Calculated properties

| crystal | space group | system | functional | result |
|---|---|---|---|---|
| ordered Mg₀.₂₅Zn₀.₇₅O | P3m1, trigonal | under uniaxial strain of +2% in the [0001] direction | PET-MAD-S 1.6 (machine-learned potential) | volume 11.9 Å³/atom |
| C15 HfZn₂ | - | +3% shear deformation between [001] and [110] | SevenNet-0 (machine-learned potential) | energy relative to the unstrained cell 1.344 meV/atom; shear stress 0.874 GPa |
| ordered CdSe₀.₂Te₀.₈ | I4/mmm, tetragonal | - | r2SCAN | volume 27.3 Å³/atom |
| Cs2SnClI5 | I4mm | at 2 GPa | PBE | lattice constant a 7.998 Å; lattice constant c 11.19 Å; density 4.895 g/cm³; mean distance to the nearest neighbour 3.033 Å; shortest distance from Cs to its first shell of neighbours 3.971 Å; longest distance from Cs to its first shell of neighbours 4.007 Å |
| Mg1 N2 Sn1 | P3m1, trigonal | - | RPBE | volume 15.2 Å³/atom |
| ordered PbS₀.₅Te₀.₅ | R3̄m, rhombohedral | (112̄0)-plane biaxial strain: +1%, cell clamped out of plane | PBEsol | energy relative to the unstrained cell 2.108 meV/atom; mean in-plane stress, positive in tension 1.163 GPa |
| ordered MoS₀.₅Se₁.₅ | - | isolated sheet, biaxially strained in plane by +1.6% | optB86b-vdW | mean electron mass 0.46 m_e |
| CdCO | I212121 | +3% biaxial strain in the (001) plane, other dimensions held | PBEsol | density of states within about 0.2 eV of the Fermi level 0.074 states/eV per atom; energy relative to the unstrained cell 4.272 meV/atom; mean in-plane stress, positive in tension 1.506 GPa |